formula  symmetry  case  functional  remark  quasi-particle mass in units of the bare band mass
TaNbAl6  P4/mmm  1 + 1 superlattice  PBEsol+DMFT  doubtful: the result may have an error that comes from the set-up or the analysis  1.041